According to r2SCAN ΔSCF, a N–Re defect pair (N_S–Re_Mo) in 2H-MoS₂ (2H polytype, at the measured lattice, charge 0, atom: Re with 1 N at 2.02 Å and 5 S at 2.39 to 2.40 Å, part of the defect) (remark: such values missed their lab check, which had only other elements; the frozen core may make Re's shifts too large) has a Re 4f binding energy minus that of rhenium substituting for molybdenum in charge state +1 of -0.35 eV, an initial-state term of ΔEB(Re 4f) (reference: Re on the Mo site, defect charge +1) of -0.37 eV and a final-state screening term in ΔEB(Re 4f) relative to Re_Mo(q = +1) of 0.02 eV.
At the HSE06 level, Zn on Ga's site next to a vacancy of O in InGaZnO4 (P2/m) (Ga and Zn ordered in rows, charge 0, spin 1/2, on the O site with 2 Ga and 2 Zn at a mean 1.99 Å, about Cs symmetry, nucleus: Zn with 4 O at 1.97 to 2.12 Å, part of the defect, 3.35 Å from the atom with the most spin) (remark: this charge is never the stable one) shows a ⁶⁷Zn electric quadrupole coupling e²qQ/h of 37.3 MHz, an EFG asymmetry parameter η of 0.08, a net unpaired spin inside the atomic Voronoi polyhedron of 0.121 electrons, a s-orbital spin population in the atom's PAW sphere of 0.014 electrons, an integrated p spin density inside the atomic PAW sphere of 0.016 electrons and a d-orbital spin population in the atom's PAW sphere of 0.007 electrons.
At the RPBE//rev-vdW-DF2 level, the reaction Ir(EtCp)(chd)* → Ir(chd)* + (EtCp)* on Ir(111) precovered with 3.7 NH per nm² (1.61 nm² cell, chd: 1,3-cyclohexadiene) (remark: the layer has a lower arrangement that the search missed; the search may have missed a lower arrangement of the layer; DFT didn't follow the whole path; the saddle is mainly another motion than the bond's breaking; it binds differently on the clean surface; the clean surface's value is doubtful) shows an ETS(covered) − ETS(clean), both relative to the gas phase of 1.21 eV.
According to PBEsol ΔSCF on r2SCAN+rVV10 geometries, a surface Zr atom (bonded to 6 O, and to O of the adsorbate; 1.2 Å below the adsorbate-free surface's top heavy atom) beside intact adsorbed SiMe3(OMe) on hydroxylated monoclinic ZrO2(-111), with 4.5 bridging OH per nm² (coverage 0.75 per nm²) (remark: its lab check passed, but had no case like this; its calibration, in a metal, may not carry over; a bond of the surface opens; less sure for a transition metal in a compound) has a Zr 3d5/2 BE (vs. E_vac of the adsorbate-free surface, one-point calibration to experiment) of 186.11 eV.
According to rev-vdW-DF2 on r2SCAN+rVV10 geometries, one triplet O2 molecule in SiOₓ (amorphous, x = 1.5, cell formula Si₄₄O₆₆) (at one cell's bottleneck, in a ring of 10 Si and 9 O atoms, centred 2.49 Å from the nearest atom of the undisturbed glass, closest contact O to O 2.65 Å) (remark: not checked against measurements; the glass is a bond-switching model; the search can miss sites where the gas takes an electron or reacts) has a permeation barrier (highest point on the lowest-barrier path through the glass, relative to the free gas) of 0.09 eV and an energy barrier for diffusion along the easiest path through the glass (highest point minus lowest-energy site) of 0.34 eV.
At the HSE06 level, a vacancy on the Si site near the interface of the HfO₂/SiO₂ layers on Si(001) (in Si, 3.0 Å from interface 1 (upper Si(001) face in contact with SiO₂), site coordinated by 4 Si) (remark: one site in one model; a nearby site is lower; a lower state of another sort isn't counted; not converged with the cell's size; this method missed its lab check; includes rebonding) shows a vertical transition level relative to the Si valence band maximum, q = -1 → -2 of 1.21 eV, a relaxation energy after the vertical transition from charge -1 to -2 of 0.26 eV, a vertical transition level relative to the Si valence band maximum, q = -2 → -1 of 0.61 eV, a relaxation energy after the vertical transition from charge -2 to -1 of 0.34 eV and a total mass-weighted displacement, -1/-2 of 7.1 amu^½ Å.
At the r2SCAN level, Mo substituted on the Al site at the Al₃Sc (L1₂) Σ3 (112)[1-10] symmetric tilt boundary (1.22 solutes per nm² of boundary) shows a minimum Mo-Al distance of 2.62 Å, a minimum Mo-Sc distance of 3.01 Å, a q_Bader(Mo solute) of -1.63 e and a Δδn (normal expansion, relative to clean GB) of 0.03 Å.
At the HSE06 level, O-site As (As_O) in bixbyite In₂O₃ (total magnetic moment 0 μB for q = +5 and 1 μB for q = +4, metastable configuration at q = +5) (remark: it has rearranged away from the named sites; one charge is never the lowest (negative U); an unsure charge correction; one vibration describes it poorly; from an extrapolated curve; such barriers missed their lab check, and real ones can be far lower) shows a classical thermal barrier for electron capture from the 1D configuration-coordinate model, starting charge state +5 of 0.35 eV and an activation barrier for capture of an electron at charge +5, Marcus model of 0.09 eV.
According to r2SCAN ΔSCF, interstitial Mo (Moᵢ) in wurtzite GaN (P6₃mc, hexagonal) (charge +4, atom: N with 1 Mo at 1.75 Å and 3 Ga at 2.03 to 2.21 Å, 1.8 Å from the defect) (remark: such values missed their lab check) has a N 1s XPS chemical shift relative to the defect-free host of 2.81 eV, an initial-state N 1s binding-energy shift with respect to the pristine crystal of 3.14 eV and a final-state term of the N 1s CLS (referenced to the defect-free bulk) of -0.33 eV.
According to HSE06, a Ti–N defect pair (Ti_Si–Nᵢ) in 4H-SiC (4H polytype, quasi-cubic silicon site, 0 charge state, spin-1/2, approximately Cs symmetry) has a combined contribution of all carbon atoms to the net spin magnetisation of 0.34 electrons, a combined contribution of all nitrogen atoms to the net spin magnetisation of 0.50 electrons, a combined contribution of all silicon atoms to the net spin magnetisation of 0.18 electrons and a combined contribution of all titanium atoms to the net spin magnetisation of -0.01 electrons.
According to r2SCAN-D4//ωB97X-D3(BJ), the gas-phase ligand-exchange reaction Sb(N(CH₃)₂)3 + Si₂H₆ → SbH(N(CH₃)₂)2 + CH₃N(CH₃)SiH₂SiH₃ (remark: not checked against measurements) has an enthalpy of activation at 298 K (singlet pathway, from separated reactants) of 44.4 kJ/mol.
According to rev-vdW-DF2, Ru(chd) adsorbed on Ru(10-15) precovered with 13.3 O per nm² (1.35 nm² cell, chd: 1,3-cyclohexadiene) (remark: this method missed its lab check on clean surfaces; the layer rearranges into a higher form than its reference, and a lower one may exist; the search may have missed a lower arrangement of the layer) has a ΔEf (vs. Ru(s), CH₄(g), H₂(g)) of 5.47 eV.
At the PBEsol ΔSCF on r2SCAN+rVV10 geometries level, a C atom (in C10H31N5Ta, which has no bond to the surface; bonded to 3 H and N; one of 10 alike) of reacted Ta(NMe2)5 (turned into C10H31N5Ta (with H from the slab, with no bond to the surface)) on β-Si₃N₄(0001) slab terminated by 6.0 OH and 6.0 NH per square nanometer of surface (areal coverage of 0.67 per square nanometer) (remark: its lab check passed, but had no case like this; the surface is metastable, as it has a lower form; other products may be lower) shows a C 1s BE (vs. E_vac of the adsorbate-free surface, one-point calibration to experiment) of 291.81 eV.
According to PBEsol ΔSCF on r2SCAN+rVV10 geometries, a C atom (in C6H18N3Ti; bonded to 3 H and N; one of 6 alike) of the adsorbed product of the step O-H* + Ti(NMe2)4 → O-Ti(NMe2)3* + HNMe2 on AlN(10-10) fully covered with Al-OH and N-H groups (one OH per top Al, one H per top N) (areal coverage of 1.08 per square nanometer) (remark: not checked against measurements; the surface is metastable, as it has a lower form; the product may have lower forms) has a carbon 1s core-level binding-energy shift relative to C bonded to 3 H and N in gaseous Ti[N(CH3)2]4, mean of 8 atoms of this kind of -0.23 eV.
At the RPBE//r2SCAN+rVV10 level, the ligand transfer F* + Al(C2H5)3 → C2H5* + AlF(C2H5)2, which hands C2H5 to a top Al atom (originally bonded to 6 F) on six-coordinate site of α-AlF₃(01-12) (lateral cell area of 1.92 nm²) (remark: r2SCAN+rVV10 missed its lab check on barriers; a higher saddle may lie on the way; a lower path may exist) shows an intrinsic activation energy (relative to the adsorbed reactant) of 1.17 eV, an apparent activation barrier relative to the separated reactants of 1.11 eV and a reverse barrier from the adsorbed products of 0.55 eV.
At the LC-ωPBE-D3(BJ)/SMD//B3LYP-D4 level, the aqueous cleavage of the Si-N bond of Si(CH3)2(NH2)-NHSiH3 (a cluster model of SiCN) by H2F3⁻ (3 further explicit waters, etchant at 1 mol/L, associative path) (remark: this method missed its lab check; probably overstates the barrier, as another protonated group would leave first; ωB97M-V's Si-N barriers are far below those from measured etch rates) shows a ΔG‡(25 °C, largest rise from reactants or any earlier minimum) of 41.3 kJ/mol and a decadic logarithm of the Eyring–Polanyi rate per bond in s⁻¹ at 25 °C with etchant at 1 mol dm⁻³ of 5.6.